Simulation summary

[r²SCAN] FeLa2LiO6 (R-3), Ag_Li defect, 1 of 4 replaced (remark: not the ground state): ΔE_sub = 4.55 eV
[r²SCAN+rVV10] As2AuPdSr(100) slab (P4/nmm), d_slab = 6.7 Å: γ_surf = 0.96 J/m2
[PBEsol] Cu2GeTe3(010) slab (Imm2), d_slab = 18.8 Å: mean density of states in a window of roughly ±0.2 eV centred on EF = 0.183 states/eV per atom
[r²SCAN] Pt3Ti(100) slab (I4/mmm), d_slab = 7.8 Å: γ_surf = 2.45 J/m2
[PBEsol] B4FeHf (Cmmm): Debye temperature (elastic) = 778.8 K
[PBEsol] Y6ScGaN8 (R-3m), Si substituting for N (site 2 of 4), 1 in 24: total magnetization of the cell = 1.01 μB, maximum local spin moment = 0.325 μB
[HSE06+D3(BJ)] TaSn4S5Se5 (Cm): mean density of states in a window of roughly ±0.4 eV centred on EF = 0.095 states/eV per atom
[MACE-MPA-0 (machine-learned potential)] MnRuVZn(110) slab (F-43m), d_slab = 4.2 Å: γ_surf = 1.72 J/m2
[HSE06] L12 Au3Cu, substitutional vanadium on the Au site, 1 of 24 replaced: mean density of states in a window of roughly ±0.4 eV centred on EF = 0.248 states/eV per atom, spin polarization near the Fermi level = 0.05 %, maximum local spin moment = 2.596 μB
[HSE06] InSn4Sr (Immm), neutral V_In defect, cell size N_atoms = 24: mean density of states in a window of roughly ±0.4 eV centred on EF = 0.347 states/eV per atom
[HSE06] Cs2PdSb2(010) slab (Cmcm), d_slab = 7.5 Å: E_vac − E_CBM = 1.18 eV
[PET-MAD-S 1.6 (machine-learned potential)] Na6AsPS8 (Pm): bulk elastic modulus = 26 GPa
[PBEsol] AlIn2Zr (I4/mmm): mean density of states in a window of roughly ±0.2 eV centred on EF = 0.344 states/eV per atom, ⟨vF⟩ = 6.291 10⁵ m/s, VRH shear modulus G = 65.33 GPa, polycrystalline Young's modulus (Hill) = 159.4 GPa, elastic modulus C11 = 163.2 GPa, elastic modulus C12 = 82.66 GPa
[EAM (force field)] Co4Ni (I4/m): volume = 11.1 A^3/atom
[r²SCAN] AuInNi2 (I-4m2): mean density of states in a window of roughly ±0.2 eV centred on EF = 0.564 states/eV per atom, ⟨vF⟩ = 4.925 10⁵ m/s
[MACE-MPA-0+D3(BJ) (machine-learned potential)] O9Sr3Ta2Zn (P-3m1): ΔHf = -3.05 eV per atom
[mBEEF] GeHgRb2Se4 (I-4) (remark: doubtful: it includes the strain energy of another functional's geometry): ΔHf = -0.79 eV per atom
[r²SCAN] Pb3Zn2S5 (C2/m), (010) surface, 8.2 Å film: ionisation energy = 5.18 eV
[LDA] AlIn2N3(100) slab (I-4m2), d_slab = 10.1 Å: E_vac − E_CBM = 4.93 eV
[MACE-MPA-0 (machine-learned potential)] Ir2NiSi3Ti3 (P-62m): VRH shear modulus G = 72.80 GPa, polycrystalline Young's modulus (Hill) = 191.7 GPa, elastic modulus C11 = 337.4 GPa, elastic modulus C12 = 172.3 GPa, elastic modulus C13 = 133.3 GPa, elastic modulus C33 = 164.7 GPa
[r²SCAN] PScSeZr (R3m): mean density of states in a window of roughly ±0.2 eV centred on EF = 0.288 states/eV per atom, ⟨vF⟩ = 3.277 10⁵ m/s
[N12] Al2CuNiPt2Ti2 (P-4m2), Ga_Ni defect, 1 of 4 replaced: ΔE_sub = 0.42 eV
[r²SCAN] Fe5Sn(10-10) slab (P-3m1), d_slab = 14.2 Å: mean nearest-neighbour distance = 2.449 angstrom, height difference between the highest and lowest nuclei in the film = 12.97 angstrom, shortest nearest-neighbor distance = 2.307 angstrom
[r²SCAN] Au2CaGa2Zn2 (R-3m), Ag_Zn defect, 1 of 8 replaced: mean density of states in a window of roughly ±0.4 eV centred on EF = 0.340 states/eV per atom
[PBEsol] Ca3Ga9Pt2 (C2/m), neutral V_Ga defect (5-fold site), cell size N_atoms = 28: mean density of states in a window of roughly ±0.4 eV centred on EF = 0.354 states/eV per atom
[PBEsol] Ni2Sn3 (R-3c): ΔHf = -0.22 eV per atom
[LDA] Ag3Al4Sr2Zn (C222), Li_Ag defect (4-fold site), 1 of 9 replaced: mean density of states in a window of roughly ±0.4 eV centred on EF = 0.472 states/eV per atom
[HSE06] AgAlGeSe4 (I-4), As substituting for Se, 1 in 20: ΔE_sub = 1.68 eV
[r²SCAN] BaO3Pd(100) slab (C2/m), d_slab = 14.6 Å: E_vac − E_CBM = 2.24 eV
[rVV10] SeTa2 (P4/nmm), Rh_Ta defect (14-fold site), 1 of 16 replaced: a-axis length = 3.382 angstrom, c-axis lattice parameter = 10.31 angstrom, mean distance between the dopant and its 14 nearest neighbours = 3.053 angstrom, relative change in mean atomic volume = -0.549 %
[vdW-DF3-opt2] In2Ga5As2Sb5 (Imm2), Te substituting for As, 1 in 4: calculated energy of the lowest unoccupied state relative to the highest occupied state = 0.000 eV
[r²SCAN] Ga3Al2N4P (Cm), Hg substituting for Al (site 1 of 2), 1 in 6 (remark: doubtful): ΔE_sub = 5.01 eV